Relaxed structures from a DFT study of Mn substituting for Al at the coincidence interface of Al-terminated θ-CuAl2(001) with O-terminated α-quartz SiO2(0001)

They can include metastable forms and reference structures, such as a clean host or a free molecule. Learned potentials proposed many of the starting structures, and made any amorphous part.

A periodic cell (Al59Cu30MnO60Si25, net moment 3.5 μB), relaxed in r2SCAN with the first 33 atoms held:
175
Lattice="6.0007 6.0007 0 -12.0015 6.0007 0 0.1169 0.6609 22.6178" pbc="T T T"
Al 0.619 3.66 0.053
Al -5.55 5.508 0.087
Al 3.239 3.536 0.199
Al -7.924 4.222 0.271
Cu -5.971 8.107 0.367
Cu 0.267 1.267 0.821
Al 4.254 6.035 0.824
Al -0.19 6.169 0.822
Cu -5.81 2.96 0.87
Al -7.875 6.956 1.012
Cu -3.74 4.125 1.244
Al -4.161 9.247 1.242
Si 0.973 8.276 19.82
Si -8.948 5.575 20.029
Si -3.844 6.82 20.084
Si -0.735 3.488 20.204
Si -7.188 10.127 20.227
O -0.461 8.734 20.315
O -10.153 6.341 20.795
O -2.442 6.659 20.939
O -5.091 6.608 21.023
O 2.003 7.923 21.016
O -8.457 9.69 21.11
O -2.273 10.514 21.092
O 0.512 3.317 21.195
O -2.027 3.926 21.155
Al -1.923 8.589 21.187
O -5.868 10.186 21.176
Cu -9.641 8.009 22.038
Al -5.25 11.638 22.083
Al -3.192 2.905 22.272
Al -2.028 5.475 22.258
Cu 2.129 6.307 22.436
Cu -2.005 7.806 1.087
Cu -9.869 5.675 1.405
Cu -1.14 3.609 1.742
Cu -4.209 6.76 1.763
Cu 1.936 7.045 1.796
Cu -7.164 9.697 1.975
Al -2.232 5.669 2.86
Al 0.859 4.8 2.98
Al -5.184 4.771 3.102
Al -6.143 7.699 3.124
Al -0.206 7.715 3.117
Al -0.245 1.659 3.167
Al -3.183 2.843 3.244
Al 2.746 2.869 3.256
Al -8.087 5.754 3.299
Al -2.998 8.575 3.339
Al 3.82 5.653 3.359
Al -5.042 10.52 3.402
Cu -7.085 3.736 4.226
Cu -1.105 3.759 4.227
Cu -10.183 6.718 4.191
Cu -4.149 6.698 4.345
Cu 1.84 6.756 4.258
Cu -7.145 9.687 4.455
Al -5.046 2.801 5.449
Al -2.056 1.691 5.473
Al 0.927 2.733 5.519
Al -3.128 4.719 5.46
Al -0.112 5.741 5.464
Al -6.156 5.779 5.494
Al -8.145 7.675 5.549
Al -3.188 10.624 5.513
Al -2.044 7.584 5.562
Al -5.111 8.723 5.623
Al -6.203 11.77 5.58
Al 2.755 4.65 5.653
Cu -1.101 3.713 6.612
Cu -1.105 9.683 6.581
Cu -10.134 6.664 6.704
Cu 1.959 6.785 6.691
Cu -4.109 6.718 6.795
Cu -7.2 9.685 6.898
Al -7.933 5.804 7.671
Al -0.114 7.545 7.74
Al -3.122 2.818 7.762
Al -5.04 4.689 7.837
Mn 0.876 4.816 7.895
Al -2.114 5.683 7.924
Al -3.112 8.704 7.937
Al -5.135 10.593 7.885
Al -0.029 1.719 8.025
Al 3.91 5.797 7.991
Al -6.07 7.76 8.082
Al -9.313 8.752 8.094
Cu -0.971 9.552 8.875
Cu -1.186 3.688 8.994
Cu -10.027 6.385 9.11
Cu 2.02 6.946 9.211
Cu -4.09 6.765 9.372
Cu -7.211 9.744 9.432
Al -8.565 4.697 10.107
Al -7.97 7.305 10.073
Al -5.963 5.356 10.28
Al 0.554 8.487 10.325
Al 0.698 3.968 10.401
Al -2.112 7.918 10.422
Al -2.434 2.444 10.576
Al -5.541 11.095 10.608
Al 3.348 5.553 10.74
Al -1.734 5.264 10.808
Al -5.576 8.139 10.875
Al -10.435 7.739 11.068
O -5.34 3.954 11.519
O -2.477 9.529 11.554
O 4.112 7.099 11.729
O -4.959 9.714 11.717
O -2.762 3.962 11.754
O -0.195 4.978 11.768
O -8.789 7.567 11.8
O -11.434 6.435 11.925
O 2.312 5.281 12.13
O -6.277 7.651 12.445
Si -4.146 4.153 12.623
Si -3.645 9.55 12.69
Si -0.722 0.84 12.855
Si 0.921 5.407 12.891
Si -7.745 7.831 13.031
O -4.284 5.635 13.219
O -3.521 8.147 13.449
O 0.484 6.858 13.498
O -0.443 2.195 13.645
O -8.074 9.3 13.618
O -3.613 10.793 13.692
O -4.198 3.068 13.808
O 5.062 5.624 13.872
O 0.962 4.356 14.122
O -8.019 6.798 14.235
Si -3.849 6.791 14.257
Si 1.064 7.876 14.624
Si -7.411 10.303 14.681
Si 0.05 3.221 14.796
Si -8.813 5.566 14.871
O -2.504 6.274 14.989
O -5.002 7.109 15.332
O -1.257 3.928 15.401
O -6.189 9.51 15.405
O -7.756 4.527 15.476
O 2.138 7.054 15.495
O -0.083 8.509 15.577
O 3.544 4.779 15.796
O 0.891 2.424 15.901
O -9.871 6.088 15.967
Si -1.998 5.186 16.079
Si -5.672 8.239 16.277
Si 2.707 5.944 16.531
Si -0.878 9.614 16.462
O -3.272 4.517 16.799
Si -10.497 7.286 16.867
O -0.996 5.985 17.056
O -6.861 7.475 17.064
O -5.847 4.562 17.265
O 1.498 5.166 17.282
O -4.551 8.807 17.292
O 3.684 6.771 17.507
O -1.924 8.919 17.499
O -11.686 6.67 17.766
O -9.34 7.959 17.783
Si -4.385 4.64 17.952
Si 0.209 5.712 18.108
Si -3.335 9.223 18.235
Si -7.82 7.794 18.337
Si 4.907 6.802 18.557
O -4.061 6.057 18.682
O -3.453 10.751 18.718
O 0.742 7.047 18.798
O -4.255 3.452 19.006
O -7.14 9.113 18.962
O -0.393 4.675 19.168
O -1.13 2.188 19.363
O -7.848 6.629 19.464
O 4.688 5.618 19.61
O -3.407 8.388 19.669

A periodic cell (Al59Cu30MnO60Si25, net moment 4 μB), relaxed in r2SCAN with the first 33 atoms held:
175
Lattice="6.0007 6.0007 0 -12.0015 6.0007 0 0.1169 0.6609 22.6178" pbc="T T T"
Al 0.619 3.66 0.053
Al -5.55 5.508 0.087
Al 3.239 3.536 0.199
Al -7.924 4.222 0.271
Cu -5.971 8.107 0.367
Cu 0.267 1.267 0.821
Al 4.254 6.035 0.824
Al -0.19 6.169 0.822
Cu -5.81 2.96 0.87
Al -7.875 6.956 1.012
Cu -3.74 4.125 1.244
Al -4.161 9.247 1.242
Si 0.973 8.276 19.82
Si -8.948 5.575 20.029
Si -3.844 6.82 20.084
Si -0.735 3.488 20.204
Si -7.188 10.127 20.227
O -0.461 8.734 20.315
O -10.153 6.341 20.795
O -2.442 6.659 20.939
O -5.091 6.608 21.023
O 2.003 7.923 21.016
O -8.457 9.69 21.11
O -2.273 10.514 21.092
O 0.512 3.317 21.195
O -2.027 3.926 21.155
Al -1.923 8.589 21.187
O -5.868 10.186 21.176
Cu -9.641 8.009 22.038
Al -5.25 11.638 22.083
Al -3.192 2.905 22.272
Al -2.028 5.475 22.258
Cu 2.129 6.307 22.436
Cu -2.004 7.806 1.084
Cu -9.875 5.684 1.421
Cu -1.154 3.585 1.741
Cu -4.2 6.749 1.76
Cu 1.94 7.02 1.811
Cu -7.163 9.686 1.966
Al -2.231 5.653 2.868
Al 0.847 4.763 2.985
Al -5.2 4.759 3.089
Al -6.135 7.685 3.109
Al -0.209 7.692 3.111
Al -0.267 1.629 3.157
Al 2.75 2.837 3.224
Al -3.209 2.822 3.265
Al 3.816 5.634 3.348
Al -8.072 5.725 3.285
Al -3.014 8.549 3.336
Al -5.049 10.495 3.392
Cu -7.091 3.7 4.217
Cu -1.125 3.72 4.232
Cu -10.182 6.686 4.153
Cu -4.157 6.67 4.344
Cu 1.833 6.719 4.281
Cu -7.139 9.663 4.437
Al -0.177 5.721 5.41
Al -2.078 1.652 5.51
Al 0.908 2.68 5.489
Al -5.056 2.751 5.466
Al -3.162 4.683 5.468
Al -6.161 5.731 5.481
Al -8.136 7.629 5.51
Al -3.184 10.582 5.497
Al 2.767 4.603 5.612
Al -2.087 7.559 5.574
Al -5.129 8.704 5.618
Al -6.212 11.764 5.561
Cu -1.151 3.704 6.623
Cu -1.112 9.651 6.573
Cu -10.113 6.599 6.661
Cu 1.885 6.672 6.731
Cu -4.174 6.69 6.796
Cu -7.23 9.658 6.879
Al -7.914 5.764 7.661
Al -0.191 7.518 7.718
Al -4.976 4.572 7.817
Al 0.865 4.626 7.771
Al -3.05 2.638 7.904
Al -2.197 5.71 7.928
Al -3.127 8.703 7.934
Al -5.193 10.613 7.881
Mn 0.014 1.742 8.02
Al 3.967 5.801 7.963
Al -9.253 8.59 8.024
Al -6.097 7.777 8.083
Cu -0.96 9.541 8.87
Cu -1.179 3.804 9.017
Cu -9.973 6.313 9.092
Cu 1.916 6.631 9.222
Cu -4.12 6.818 9.347
Cu -7.222 9.748 9.439
Al -8.502 4.695 10.144
Al -7.943 7.274 10.081
Al -5.918 5.369 10.25
Al 0.746 8.571 10.157
Al 0.793 4.15 10.367
Al -2.075 7.917 10.415
Al -2.367 2.501 10.592
Al -5.523 11.127 10.592
Al 3.353 5.513 10.845
Al -1.671 5.325 10.877
Al -10.423 7.813 10.942
Al -5.566 8.181 10.855
O -5.253 3.961 11.453
O -2.439 9.509 11.574
O 4.155 7.135 11.692
O -4.932 9.742 11.702
O -2.689 3.998 11.807
O -0.1 5.029 11.793
O -8.804 7.625 11.758
O -11.395 6.513 11.868
O 2.409 5.404 12.333
O -6.296 7.68 12.405
Si -4.114 4.169 12.614
Si -3.63 9.556 12.688
Si -0.677 0.873 12.822
Si 0.96 5.455 12.975
Si -7.763 7.867 12.997
O -4.303 5.647 13.21
O -3.54 8.157 13.454
O -0.419 2.223 13.626
O 0.437 6.881 13.566
O -8.07 9.333 13.599
O -3.601 10.801 13.686
O -4.206 3.085 13.795
O 5.129 5.635 13.82
O 0.953 4.38 14.184
O -8.039 6.828 14.196
Si -3.866 6.798 14.256
Si 1.056 7.918 14.647
Si -7.394 10.34 14.648
Si 0.031 3.231 14.81
Si -8.814 5.598 14.858
O -2.524 6.279 14.99
O -5.023 7.118 15.327
O -1.298 3.919 15.388
O -6.192 9.531 15.393
O -7.748 4.582 15.484
O 2.141 7.109 15.515
O -0.077 8.565 15.603
O 3.561 4.844 15.75
O 0.844 2.426 15.929
O -9.877 6.116 15.951
Si -2.018 5.186 16.075
Si -5.689 8.255 16.266
Si 2.711 5.975 16.522
Si -0.891 9.657 16.477
O -3.299 4.524 16.79
Si -10.511 7.291 16.874
O -1 5.971 17.049
O -6.886 7.495 17.047
O -5.872 4.596 17.306
O 1.506 5.181 17.266
O -4.572 8.811 17.294
O 3.686 6.78 17.515
O -1.945 8.939 17.488
O -11.684 6.652 17.778
O -9.355 7.97 17.788
Si -4.395 4.646 17.959
Si 0.212 5.71 18.099
Si -3.353 9.228 18.234
Si -7.831 7.801 18.332
Si 4.908 6.799 18.564
O -4.051 6.058 18.684
O -3.467 10.754 18.722
O 0.735 7.045 18.799
O -4.255 3.45 19.003
O -7.144 9.115 18.962
O -0.383 4.667 19.16
O -1.127 2.185 19.369
O -7.852 6.629 19.454
O 4.681 5.619 19.618
O -3.411 8.389 19.667

A periodic cell (Al59Cu30MnO60Si25, net moment 3.8 μB), relaxed in r2SCAN with the first 33 atoms held:
175
Lattice="6.0007 6.0007 0 -12.0015 6.0007 0 0.1169 0.6609 22.6178" pbc="T T T"
Al 0.619 3.66 0.053
Al -5.55 5.508 0.087
Al 3.239 3.536 0.199
Al -7.924 4.222 0.271
Cu -5.971 8.107 0.367
Cu 0.267 1.267 0.821
Al 4.254 6.035 0.824
Al -0.19 6.169 0.822
Cu -5.81 2.96 0.87
Al -7.875 6.956 1.012
Cu -3.74 4.125 1.244
Al -4.161 9.247 1.242
Si 0.973 8.276 19.82
Si -8.948 5.575 20.029
Si -3.844 6.82 20.084
Si -0.735 3.488 20.204
Si -7.188 10.127 20.227
O -0.461 8.734 20.315
O -10.153 6.341 20.795
O -2.442 6.659 20.939
O -5.091 6.608 21.023
O 2.003 7.923 21.016
O -8.457 9.69 21.11
O -2.273 10.514 21.092
O 0.512 3.317 21.195
O -2.027 3.926 21.155
Al -1.923 8.589 21.187
O -5.868 10.186 21.176
Cu -9.641 8.009 22.038
Al -5.25 11.638 22.083
Al -3.192 2.905 22.272
Al -2.028 5.475 22.258
Cu 2.129 6.307 22.436
Cu -2.005 7.806 1.085
Cu -9.871 5.682 1.418
Cu -1.142 3.589 1.748
Cu -4.201 6.746 1.763
Cu 1.938 7.024 1.81
Cu -7.159 9.682 1.965
Al -2.228 5.655 2.86
Al 0.856 4.775 2.986
Al -5.197 4.762 3.097
Al -6.123 7.69 3.126
Al -0.206 7.701 3.113
Al -0.259 1.623 3.162
Al -9.241 8.831 3.233
Al -3.195 2.829 3.26
Al 3.807 5.624 3.345
Al -8.066 5.738 3.301
Al -3.01 8.56 3.343
Al -5.039 10.488 3.401
Cu -7.083 3.713 4.225
Cu -1.103 3.728 4.236
Cu -10.175 6.689 4.168
Cu -4.136 6.671 4.344
Cu 1.834 6.722 4.28
Cu -7.135 9.666 4.439
Al -0.144 5.726 5.445
Al -2.077 1.663 5.487
Al 0.932 2.682 5.484
Al -5.062 2.774 5.46
Al -3.132 4.687 5.471
Al -6.149 5.773 5.505
Al -8.13 7.653 5.534
Al -3.196 10.6 5.51
Al 2.757 4.619 5.635
Al -2.064 7.57 5.576
Al -6.208 11.75 5.56
Al -5.131 8.687 5.653
Cu -1.077 3.693 6.623
Cu -1.136 9.675 6.58
Cu -10.139 6.619 6.684
Cu 1.905 6.719 6.727
Cu -4.108 6.669 6.794
Cu -7.236 9.71 6.875
Al -7.89 5.836 7.665
Al -0.16 7.577 7.726
Al -3.133 2.796 7.776
Al -5.061 4.675 7.858
Al 0.883 4.749 7.916
Al -2.12 5.676 7.912
Al -5.178 10.56 7.903
Al -0.032 1.665 7.991
Al 3.931 5.823 7.975
Al -9.224 8.644 8.04
Al -3.154 8.652 7.961
Mn -5.994 7.832 8.182
Cu -1.016 9.558 8.874
Cu -1.16 3.684 8.995
Cu -10.028 6.361 9.094
Cu 1.991 6.912 9.212
Cu -4.007 6.69 9.45
Cu -7.248 9.804 9.443
Al -7.936 7.293 10.048
Al -8.564 4.721 10.131
Al -5.971 5.354 10.274
Al 0.527 8.487 10.32
Al 0.673 4.014 10.47
Al -2.104 7.957 10.456
Al -2.453 2.438 10.557
Al -5.556 11.121 10.611
Al -1.798 5.269 10.783
Al 3.347 5.552 10.762
Al -5.551 8.172 10.854
Al -10.42 7.767 11.011
O -5.357 3.952 11.521
O -2.488 9.544 11.576
O -2.783 3.949 11.738
O 4.108 7.108 11.721
O -4.97 9.741 11.729
O -0.247 5.025 11.78
O -8.775 7.61 11.752
O -11.423 6.486 11.909
O 2.262 5.314 12.13
O -6.277 7.651 12.404
Si -4.159 4.158 12.617
Si -3.66 9.568 12.706
Si -0.715 0.868 12.843
Si 0.878 5.45 12.904
Si -7.741 7.854 12.996
O -4.281 5.646 13.205
O 0.451 6.897 13.514
O -3.539 8.164 13.463
O -0.458 2.224 13.636
O -8.055 9.326 13.584
O -3.626 10.811 13.706
O -4.203 3.09 13.817
O 5.08 5.646 13.858
O 0.928 4.392 14.128
O -8.033 6.824 14.199
Si -3.859 6.798 14.256
Si 1.056 7.904 14.637
Si -7.405 10.323 14.661
Si 0.035 3.239 14.797
Si -8.808 5.595 14.865
O -2.516 6.28 14.991
O -5.02 7.11 15.327
O -1.272 3.928 15.419
O -6.193 9.52 15.394
O -7.738 4.565 15.465
O 2.134 7.071 15.491
O -0.081 8.535 15.598
O 3.538 4.797 15.767
O 0.892 2.437 15.888
O -9.853 6.116 15.973
Si -2.014 5.193 16.085
Si -5.687 8.245 16.268
Si 2.701 5.952 16.519
Si -0.888 9.642 16.467
O -3.296 4.525 16.791
Si -10.5 7.307 16.866
O -6.885 7.489 17.048
O -1.012 5.99 17.064
O -5.867 4.583 17.29
O 1.488 5.174 17.264
O -4.57 8.807 17.293
O 3.678 6.768 17.505
O -1.946 8.939 17.484
O -11.693 6.683 17.753
O -9.354 7.983 17.793
Si -4.396 4.645 17.957
Si 0.204 5.714 18.104
Si -3.352 9.227 18.233
Si -7.83 7.801 18.334
Si 4.903 6.804 18.554
O -4.059 6.058 18.684
O -3.469 10.753 18.722
O 0.742 7.044 18.799
O -4.256 3.451 19.002
O -7.138 9.111 18.964
O -0.388 4.669 19.162
O -1.135 2.187 19.364
O -7.852 6.627 19.452
O 4.692 5.616 19.604
O -3.409 8.387 19.665

A periodic cell (Al59Cu30MnO60Si25, net moment 3.7 μB), relaxed in r2SCAN with the first 33 atoms held:
175
Lattice="6.0007 6.0007 0 -12.0015 6.0007 0 0.1169 0.6609 22.6178" pbc="T T T"
Al 0.619 3.66 0.053
Al -5.55 5.508 0.087
Al 3.239 3.536 0.199
Al -7.924 4.222 0.271
Cu -5.971 8.107 0.367
Cu 0.267 1.267 0.821
Al 4.254 6.035 0.824
Al -0.19 6.169 0.822
Cu -5.81 2.96 0.87
Al -7.875 6.956 1.012
Cu -3.74 4.125 1.244
Al -4.161 9.247 1.242
Si 0.973 8.276 19.82
Si -8.948 5.575 20.029
Si -3.844 6.82 20.084
Si -0.735 3.488 20.204
Si -7.188 10.127 20.227
O -0.461 8.734 20.315
O -10.153 6.341 20.795
O -2.442 6.659 20.939
O -5.091 6.608 21.023
O 2.003 7.923 21.016
O -8.457 9.69 21.11
O -2.273 10.514 21.092
O 0.512 3.317 21.195
O -2.027 3.926 21.155
Al -1.923 8.589 21.187
O -5.868 10.186 21.176
Cu -9.641 8.009 22.038
Al -5.25 11.638 22.083
Al -3.192 2.905 22.272
Al -2.028 5.475 22.258
Cu 2.129 6.307 22.436
Cu -2.008 7.806 1.083
Cu -9.875 5.682 1.421
Cu -1.156 3.575 1.745
Cu -4.195 6.738 1.767
Cu 1.931 7.014 1.809
Cu -7.161 9.671 1.955
Al -2.228 5.639 2.887
Al 0.833 4.744 2.974
Al -5.201 4.74 3.098
Al -6.134 7.667 3.107
Al -0.22 7.673 3.115
Al -0.307 1.597 3.162
Al -9.253 8.809 3.201
Al -3.209 2.805 3.26
Al 3.798 5.603 3.334
Al -8.077 5.713 3.287
Al -3.023 8.531 3.344
Al -5.051 10.475 3.392
Cu -7.092 3.682 4.22
Cu -1.133 3.689 4.245
Cu -10.198 6.67 4.152
Cu 1.818 6.687 4.264
Cu -4.157 6.643 4.356
Cu -7.145 9.63 4.421
Al -0.186 5.697 5.41
Al -5.056 2.714 5.481
Al 0.895 2.667 5.46
Al -3.163 4.639 5.487
Al -6.163 5.71 5.499
Al -8.149 7.619 5.507
Al -3.202 10.578 5.503
Al -6.236 11.741 5.535
Al -2.135 1.649 5.551
Al 2.77 4.571 5.588
Al -2.088 7.537 5.58
Al -5.122 8.68 5.61
Cu -1.144 3.678 6.642
Cu -1.124 9.646 6.574
Cu -10.173 6.626 6.666
Cu 1.847 6.623 6.7
Cu -4.175 6.657 6.811
Cu -7.195 9.682 6.865
Al -7.941 5.775 7.649
Al 0.918 4.558 7.716
Al -0.195 7.486 7.746
Al -4.889 4.461 7.801
Al -3.098 8.678 7.93
Al -5.128 10.566 7.868
Al -0.074 1.705 8.002
Al -2.204 5.64 7.957
Al 3.903 5.774 7.952
Al -9.198 8.595 8.006
Mn -2.985 2.475 8.067
Al -6.103 7.773 8.073
Cu -0.936 9.543 8.866
Cu -1.042 3.803 9.044
Cu -10.016 6.369 9.082
Cu 1.801 6.442 9.21
Cu -4.111 6.835 9.337
Cu -7.198 9.776 9.427
Al 0.95 8.66 10.012
Al -8.508 4.698 10.111
Al -7.94 7.278 10.077
Al -5.901 5.372 10.222
Al 0.891 4.243 10.396
Al -2.029 7.927 10.405
Al -2.274 2.619 10.645
Al -5.525 11.157 10.599
Al -5.547 8.199 10.843
Al -1.583 5.383 10.913
Al 3.346 5.577 10.887
Al 1.597 1.869 10.954
O -5.178 3.987 11.406
O -2.422 9.521 11.555
O 4.175 7.193 11.694
O -4.914 9.768 11.693
O -0.037 5.062 11.839
O -8.783 7.633 11.755
O -2.622 4.071 11.852
O -11.38 6.555 11.865
O 2.462 5.486 12.418
O -6.276 7.693 12.392
Si -4.083 4.211 12.605
Si -3.608 9.581 12.675
Si -0.656 0.912 12.827
Si 0.999 5.496 13.03
Si -7.739 7.889 12.99
O -4.306 5.681 13.205
O -3.529 8.189 13.454
O -0.392 2.261 13.629
O 0.437 6.911 13.608
O -8.036 9.364 13.574
O -3.57 10.834 13.663
O -4.194 3.117 13.778
O 5.155 5.67 13.821
O 0.985 4.407 14.227
O -8.024 6.866 14.201
Si -3.872 6.832 14.252
Si -7.387 10.374 14.639
Si 1.07 7.968 14.657
Si 0.036 3.264 14.826
Si -8.807 5.633 14.85
O -2.54 6.313 15.003
O -5.04 7.152 15.309
O -1.305 3.957 15.369
O -6.199 9.565 15.407
O -7.753 4.62 15.499
O 2.156 7.166 15.532
O -0.065 8.617 15.605
O 3.55 4.879 15.722
O -9.889 6.15 15.926
O 0.813 2.45 15.963
Si -2.031 5.209 16.075
Si -5.7 8.277 16.265
Si 2.708 6.002 16.514
Si -0.896 9.69 16.485
O -3.311 4.53 16.781
Si -10.521 7.304 16.878
O -6.893 7.509 17.041
O -1.016 5.984 17.06
O 1.496 5.203 17.244
O -5.883 4.623 17.327
O -4.576 8.814 17.296
O 3.688 6.779 17.523
O -1.948 8.952 17.484
O -11.681 6.645 17.784
O -9.36 7.975 17.792
Si -4.397 4.65 17.96
Si 0.207 5.714 18.095
Si -3.356 9.231 18.234
Si -7.835 7.804 18.331
Si 4.91 6.798 18.569
O -4.042 6.058 18.686
O -3.47 10.757 18.722
O 0.735 7.041 18.805
O -4.256 3.447 18.996
O -7.145 9.117 18.961
O -0.377 4.66 19.152
O -1.125 2.183 19.372
O -7.854 6.63 19.451
O 4.68 5.62 19.625
O -3.41 8.389 19.666

A periodic cell (Al59Cu30MnO60Si25, net moment 3.6 μB), relaxed in r2SCAN with the first 33 atoms held:
175
Lattice="6.0007 6.0007 0 -12.0015 6.0007 0 0.1169 0.6609 22.6178" pbc="T T T"
Al 0.619 3.66 0.053
Al -5.55 5.508 0.087
Al 3.239 3.536 0.199
Al -7.924 4.222 0.271
Cu -5.971 8.107 0.367
Cu 0.267 1.267 0.821
Al 4.254 6.035 0.824
Al -0.19 6.169 0.822
Cu -5.81 2.96 0.87
Al -7.875 6.956 1.012
Cu -3.74 4.125 1.244
Al -4.161 9.247 1.242
Si 0.973 8.276 19.82
Si -8.948 5.575 20.029
Si -3.844 6.82 20.084
Si -0.735 3.488 20.204
Si -7.188 10.127 20.227
O -0.461 8.734 20.315
O -10.153 6.341 20.795
O -2.442 6.659 20.939
O -5.091 6.608 21.023
O 2.003 7.923 21.016
O -8.457 9.69 21.11
O -2.273 10.514 21.092
O 0.512 3.317 21.195
O -2.027 3.926 21.155
Al -1.923 8.589 21.187
O -5.868 10.186 21.176
Cu -9.641 8.009 22.038
Al -5.25 11.638 22.083
Al -3.192 2.905 22.272
Al -2.028 5.475 22.258
Cu 2.129 6.307 22.436
Cu -2.003 7.808 1.083
Cu -9.871 5.678 1.415
Cu -1.14 3.589 1.744
Cu -4.195 6.747 1.762
Cu 1.932 7.026 1.817
Cu -7.166 9.687 1.97
Al -2.225 5.645 2.867
Al 0.837 4.791 2.993
Al -5.185 4.755 3.104
Al -6.132 7.688 3.109
Al -0.213 7.697 3.123
Al -0.271 1.624 3.158
Al 2.744 2.85 3.233
Al -3.187 2.834 3.263
Al -8.072 5.736 3.293
Al -2.996 8.544 3.339
Al 3.789 5.627 3.351
Al -5.04 10.49 3.398
Cu -7.089 3.711 4.227
Cu -1.1 3.726 4.239
Cu -10.183 6.69 4.159
Cu -4.149 6.674 4.342
Cu 1.818 6.725 4.292
Cu -7.146 9.67 4.444
Al -2.066 1.672 5.487
Al 0.942 2.681 5.474
Al -5.045 2.796 5.464
Al -3.104 4.709 5.489
Al -0.166 5.732 5.48
Al -6.158 5.774 5.485
Al -8.15 7.66 5.521
Al -3.179 10.604 5.51
Al -2.074 7.572 5.601
Al -5.132 8.724 5.616
Al -6.205 11.752 5.562
Al 2.744 4.633 5.657
Cu -1.012 3.68 6.639
Cu -1.085 9.708 6.579
Cu -10.128 6.639 6.684
Cu 1.914 6.766 6.73
Cu -4.175 6.765 6.783
Cu -7.215 9.693 6.889
Al -7.93 5.815 7.67
Al -3.066 2.863 7.759
Al -0.2 7.572 7.751
Al -4.99 4.731 7.87
Mn -2.175 5.663 7.913
Al -3.087 8.678 7.948
Al -5.131 10.575 7.882
Al -0.061 1.617 7.983
Al 0.825 4.872 8.013
Al 3.893 5.8 7.973
Al -9.277 8.695 8.046
Al -6.088 7.781 8.109
Cu -0.959 9.614 8.871
Cu -1.079 3.639 9.039
Cu -10.049 6.391 9.101
Cu 2.004 7.027 9.191
Cu -4.1 6.789 9.424
Cu -7.253 9.755 9.437
Al -8.604 4.703 10.084
Al -7.995 7.302 10.093
Al -5.986 5.38 10.293
Al -2.125 7.949 10.416
Al 0.47 8.479 10.381
Al -2.462 2.434 10.572
Al 0.724 4.059 10.605
Al -5.578 11.108 10.597
Al -1.845 5.257 10.722
Al 3.346 5.584 10.687
Al -5.602 8.16 10.893
Al -10.479 7.749 11.037
O -2.514 9.574 11.548
O -5.406 3.976 11.556
O -2.835 3.942 11.703
O -5 9.746 11.739
O -0.395 5.014 11.847
O 2.035 5.161 11.838
O 3.997 7.055 11.798
O -8.836 7.577 11.808
O -11.506 6.468 11.9
O -6.319 7.674 12.458
Si -4.179 4.179 12.616
Si -3.671 9.588 12.691
Si -0.765 0.856 12.869
Si 0.802 5.444 12.867
Si -7.79 7.869 13.03
O -4.266 5.676 13.187
O 0.535 6.92 13.463
O -3.534 8.193 13.469
O -0.482 2.232 13.628
O -8.103 9.362 13.583
O -3.626 10.836 13.69
O -4.194 3.129 13.837
O 5.058 5.657 13.914
O 0.951 4.396 14.09
Si -3.846 6.817 14.249
O -8.068 6.869 14.262
Si 1.083 7.919 14.631
Si -7.424 10.315 14.686
Si 0.054 3.243 14.778
Si -8.817 5.594 14.873
O -2.502 6.285 14.978
O -5.002 7.105 15.331
O -1.228 3.955 15.425
O -7.732 4.559 15.441
O -6.213 9.495 15.39
O 2.148 7.072 15.486
O -0.085 8.517 15.578
O 0.928 2.425 15.843
O 3.528 4.781 15.803
O -9.868 6.075 15.995
Si -2.006 5.205 16.082
Si -5.684 8.233 16.271
Si -0.885 9.635 16.447
Si 2.693 5.953 16.53
O -3.284 4.523 16.784
Si -10.497 7.3 16.854
O -1.029 6.013 17.077
O -6.871 7.472 17.061
O -5.854 4.57 17.264
O 1.464 5.18 17.251
O -4.57 8.815 17.287
O 3.66 6.772 17.519
O -1.946 8.945 17.47
O -11.708 6.709 17.737
O -9.348 7.976 17.779
Si -4.389 4.641 17.948
Si 0.191 5.72 18.106
Si -3.35 9.229 18.227
Si -7.827 7.798 18.334
Si 4.897 6.809 18.555
O -4.061 6.051 18.684
O -3.467 10.753 18.722
O 0.743 7.04 18.806
O -4.257 3.445 18.992
O -7.143 9.113 18.961
O -0.395 4.665 19.157
O -1.142 2.187 19.371
O -7.854 6.628 19.455
O 4.7 5.615 19.598
O -3.406 8.384 19.656
